{"formula": "gaseous CoCl2(NHMe2)", "xc": "r²SCAN-D4//PBE0-D3(BJ)", "energy of the broken-symmetry doublet relative to the quartet [kJ/mol]": 47.2}
{"formula": "gaseous WF3", "xc": "r²SCAN-D4//PBE0-D3(BJ)", "energy of the broken-symmetry doublet relative to the quartet [kJ/mol]": 18.5}